Calculated properties

HSE06 hybrid DFT run on hexagonal GaN, indium–vacancy complex (In_Ga–V_N), charge 0, spin 1/2, about Cs symmetry, nucleus: Ga with 4 N at 1.93 to 1.95 Å, 3.14 Å from the atom with the most spin (remark: the isotropic part lacks core polarization) finished: ⁶⁹Ga isotropic hyperfine coupling = 72.2 MHz, anisotropic part (A∥ − a_iso)/2 of the ⁶⁹Ga hyperfine interaction = 4.91 MHz